First-principles data

Task: estimate the HSE06 result for BaRuPtO6 (11-20) [#149] (thickness t = 7.9 Å).
Answer: ionization potential 6.42 eV